Computed values

Crystal  Case  Theory  Remark  Local magnetic moment on the Co solute [Bohr magnetons]
Co substituting for Sc at the Σ11 (113)[1-10] symmetric tilt grain boundary in L12 Al3Sc  0.9 solute atoms per nm²  DFT-LDA  the functionals differ on the solute's moment  0.00